Calculated properties

crystal	system	functional	remark	thermodynamic charge-state transition energy (+2/+1) measured from the valence band top of amorphous In2O3 [eV]
Ti_In point defect close to the interface of amorphous HfO2 on amorphous In2O3	distance from interface 1 into the amorphous In2O3: 3.0 Å	DFT-r2SCAN	one site in one model; a metastable level in HSE06; the glass itself may hold the carrier	0.23